Computed values

* Ir2Si (space group No. 225): DFT (r2SCAN) volume 15 Å³/atom
* Zn4Cd2MgO7 (space group No. 160): DFT (r2SCAN) volume 13 Å³/atom
* BaLaO2Cl (space group P4mm): DFT (PBEsol) lowest optical phonon at the zone centre (negative if imaginary) 88.43 cm⁻¹, mean electronic relative permittivity 3.468, mean lattice thermal conductivity at 300 K 5.124 W/(m K), lattice thermal conductivity across the c axis at 300 K 6.812 W/(m K), lattice thermal conductivity along the c axis at 300 K 1.747 W/(m K), mean lattice thermal conductivity at 300 K with a single isotope of each element 5.137 W/(m K)
* ZnPd5As (space group No. 123), on the lattice of Pd5ZnP: PET-OMat-S (machine-learned potential) lowest optical phonon at the zone centre (negative if imaginary) 89.18 cm⁻¹
* TiHfC (space group No. 69): PBEsol+DMFT largest lasting moment of a d shell in the paramagnet 0.089 μB, largest instantaneous moment of a d shell 1.576 μB, mass enhancement of the quasiparticles 1.089
* Ir2VTaO8 (space group No. 71), +0.5% biaxial strain in the (001) plane: r2SCAN+rVV10 net moment 0.0 μB/atom
* Zn3Cd3Te5Se (space group No. 8): r2SCAN+rVV10 density 5.842 g/cm³, mean distance to the nearest neighbour 2.636 Å, lattice constant a 7.460 Å, lattice constant b 11.98 Å, lattice constant c 8.476 Å, β of the conventional cell 110.3 °
* Ga4Zr3LuLa2 (space group No. 21): DFT (r2SCAN) theoretical band gap 0.0 eV